Calculations on tetragonal ScPd4InGa2 (space group P4/mmm, No. 123) with DFT-LDA yield a calculated electronic band gap of 0.00 eV.